Calculated properties

Task: estimate the PBEsol result for the (0001) surface of WCuAl [P3112] (10.6 Å film).
Answer: surface energy γ 1.84 J/m^2